Calculated properties

DFT (PBEsol) gives Hf2TaNb3N6 (P3m1) a density of states within about 0.4 eV of the Fermi energy of 0.276 states/eV per atom.

WC gives Al₃AuRh₂Zr₃ (P-62m) a density of states within about 0.2 eV of the Fermi energy of 0.380 states/eV per atom.

r2SCAN meta-GGA gives Co₃PdSiGe₃(010) (Cm) (7.1 Å thick) a computed band gap Eg of 0.00 eV.

HSE06 hybrid DFT predicts that PtTl₂Cl₆ (Fm-3m) has a computed largest eigenvalue gap in the neighborhood of the Fermi level of 3.033 eV and a computed gap between the highest occupied and lowest unoccupied levels of 3.033 eV.

SOGGA11 predicts that Pt_{Ni} (12-fold site) in Ni₅ZrSi (P4/mmm) (substitution level 1/20) has a density of states within about 0.4 eV of the Fermi energy of 0.380 states/eV per atom.

r2SCAN meta-GGA gives SrMgP2O7 (C2) a computed band gap Eg of 5.93 eV.

SCAN+rVV10 gives Ag₅Au (P4/mmm) a density of states within about 0.2 eV of the Fermi energy of 0.245 states/eV per atom.

BLYP predicts that N_{O} in PtLi₈O₆ (R-3) (16.7% N substitution) has a total magnetization of the cell of 1 Bohr magnetons and a maximum spin magnetic moment on a single atom of 0.498 Bohr magnetons.

HSE06 hybrid DFT gives the (10-10) surface of Ag3Sn (P63/mmc) (10.3 Å film) a computed band gap Eg of 0.00 eV. Experiment gives bulk Ag3Sn (Pmmn) a band gap of 0 eV (a metal, no gap).

OFR2 gives InNbHf(110) (I4mm) (22.6 Å thick) a work function of 4.40 eV.

vdW-DF-cx gives Ir₃Ca₅S₆O₆ (P-62m) a total magnetic moment per atom of 0.15 μ_B/atom.

HSE06 hybrid DFT predicts that an atomically thin sheet of Zr₂S₃Se has an electron affinity of 5.09 eV.

DFT (PBEsol) predicts that a neutral La-on-Rh antisite in La4Rh3 (I-43d) (28-atom cell) has a density of states within about 0.4 eV of the Fermi energy of 0.774 states/eV per atom.

DFT (PBEsol) gives Ni₂TaMg (P4/mmm) (remark: without LO-TO splitting) a highest-frequency Γ mode without LO–TO splitting of 273 cm-1.

r2SCAN meta-GGA predicts that the (10-10) surface of ZrCrGe (P-62m) (5.8 Å film) has a density of states within about 0.2 eV of the Fermi energy of 0.512 states/eV per atom, a spin polarization ratio near the Fermi energy of 15.76 % and a maximum spin magnetic moment on a single atom of 3.468 Bohr magnetons.

DFT (PBEsol) gives the (100) surface of Pd8CuIn2 (C2/m) (6.7 Å film) a work function of 4.47 eV.